Ca₂HfTiO₆ (P4/mcc); AK13 (remark: doubtful); electron effective mass 1.43 mₑ
Ba₂CdF₆ (I4/mmm); vdW-DF2; electron effective mass 0.57 mₑ
Si (C2/m), (010) biaxial strain, ε∥ = +3.6%, ε⊥ = 0; GGA-PBEsol; electron effective mass 0.27 mₑ; vs experiment: unstrained Si (phase not stated): electron mass = 0.19 m_e (light electrons (smaller of two masses))
C₅H₈N₄O₄ (Cc), P = 4 GPa; r2SCAN+D3(BJ) (remark: doubtful: two programs disagree under rVV10); electron effective mass 3.40 mₑ
Cs4Li3AgTi2Te8 (C2), -1% biaxial strain in the (001) plane; GGA-PBEsol; electron effective mass 1.52 mₑ
Ca₂In₃GaB₄O₁₄ (R3); GGA-PBEsol; electron effective mass 0.66 mₑ
C₆H₆Br₂N₂O (P1̄); N12 (remark: doubtful); electron effective mass 5.89 mₑ
Cs2CdSnTeSe3 (Cm); r²SCAN (remark: doubtful); electron effective mass 0.58 mₑ
zinc blende BeSe, -1% (111) biaxial strain; TASK; electron effective mass 0.33 mₑ
HgS (R3m); HSE; electron effective mass 0.04 mₑ; vs experiment: HgS (β, F-43m): electron mass = 0.028 m_e
Li₆TaBiO₈ (Fmm2), -3% uniaxial deformation along [010], cell otherwise fixed; r2SCAN+SOC; electron effective mass 1.14 mₑ
CuAlTe₂ (I4̄2d), uniaxially strained by -2.25% along [001]; HSE; electron effective mass 0.14 mₑ
Nb₂SbO₇F (Cmmm), -1.5% (001) biaxial strain; GGA-PBEsol; electron effective mass 0.35 mₑ
GaAl4As4Sb (Imm2); r²SCAN; electron effective mass 0.19 mₑ
LuGaB₂O₆ (R3̄), -3% (0001) biaxial strain; r²SCAN; electron effective mass 0.58 mₑ
ordered Cd₀.₅Hg₀.₅S (Pna2₁), -1.5% (001) biaxial strain; mTASK; electron effective mass 0.16 mₑ
BaSrZr₂O₆ (Imm2), uniaxially strained by +2% along [100]; GGA-PBEsol; electron effective mass 0.68 mₑ
Cu₂MnHfS₄ (I4̄2m), (010) biaxial strain, ε∥ = +2%, ε⊥ = 0; HSE; electron effective mass 0.61 mₑ
AgSbS₁₆F₆ (C2/c), P = 1.5 GPa; rVV10 (remark: doubtful: two programs disagree under rVV10); electron effective mass 2.69 mₑ
MgCd2Zn2O5 (Cm); HISS; electron effective mass 0.30 mₑ
AgYF₄ (P4/mmm), keeping the AgSbF₄ lattice; vdW-DF-C09; electron effective mass 0.54 mₑ
Mg₂GeO₄ (Cmc2₁), keeping the Mg₂SiO₄ lattice; r²SCAN; electron effective mass 0.39 mₑ
SNF3 (Pnma), at 4 GPa; v2-sregTM; electron effective mass 0.71 mₑ
BeZn₃S₂Se₂ (R3m); GGA-PBEsol; electron effective mass 0.16 mₑ